Simulation summary

formula & symmetry & functional & D(E) averaged from about 0.2 eV below to about 0.2 eV above E$_{F}$ [states/eV per atom] & Fermi velocity averaged over the Fermi surface [10⁵ m/s] \\
\hline
Ru$_{2}$NiCu & R$\bar{3}$m, No. 166 & TM & 1.234 & 3.229 \\